crystal	space group	method	result
Br2Cl4Fr2Po	I4/mmm, #139	r2SCAN+rVV10	polonium 6p occupation number per atom 2.5; bromine 4p occupation number per atom 5.5; centroid of the occupied Br 4p PDOS (E_VBM = 0) -1.13 eV; chlorine 3p occupation number per atom 5.5; centroid of the occupied Cl 3p PDOS (E_VBM = 0) -1.72 eV
TlHg2UCl6	Fm-3m	r2SCAN+U	thallium 6s occupation number per atom 1.9; centroid of the occupied Tl 6s PDOS (E_VBM = 0) -3.79 eV; thallium 6p occupation number per atom 0.7; mercury 5d occupation number per atom 10; centroid of the occupied Hg 5d PDOS (E_VBM = 0) -3.58 eV; uranium 6d occupation number per atom 2.5